Computed values

Zn2Cd3STe4 (Cm); Stillinger-Weber (force field); volume 29.7 Å³ per atom
Zn3V (Fm-3m); PBEsol; net magnetic moment 0.54 μB per atom
Mg3HgSe3Te (P3m1); PBEsol (remark: without LO-TO splitting); highest zone-center phonon frequency 284 cm⁻¹
Pd2Ni4ZnCd5 (I4/mmm), at 6 GPa; PBEsol; lowest optical phonon at the zone centre (negative if imaginary) 83.01 cm⁻¹
Hg4PbS4Se (R3m); PET-OMAD-S (machine-learned potential); formation energy -0.20 eV per atom
ordered Cd0.75Hg0.25Se (R3m); PET-OMat-S (machine-learned potential) (remark: without LO-TO splitting); highest zone-center phonon frequency 181 cm⁻¹
antiperovskite AlSc3C (Pm-3m); HISS; volume 18.1 Å³ per atom
ZnAu (Pm-3m), at the lattice parameters of AuCu; LDA; density of states within about 0.2 eV of the Fermi level 0.224 states/eV per atom; mean Fermi velocity 15.40 10⁵ m/s
GaZn2Ti3 (P4/mmm); SevenNet-0 (machine-learned potential); formation energy -0.36 eV per atom
K2NaLiCu4Se4 (C2/m); r2SCAN; formation energy -0.76 eV per atom
HfZr2Co3Zn3In3 (Imm2), +1% biaxial strain in the (001) plane; r2SCAN; longest distance from Hf to its first shell of neighbours 2.742 Å; strain normal to the (001) plane -1.407 %
CuRhAg2 (P4mm), at the lattice parameters of Ir2RhCu; r2SCAN; density of states within about 0.2 eV of the Fermi level 0.862 states/eV per atom; mean Fermi velocity 3.506 10⁵ m/s; Drude plasma energy (mean over directions) 5.394 eV; Drude plasma energy (in the basal plane) 5.839 eV; Drude plasma energy (along c) 4.368 eV; resistivity times mean free path, ρλ (mean over directions) 8.824 10⁻¹⁶ Ω m²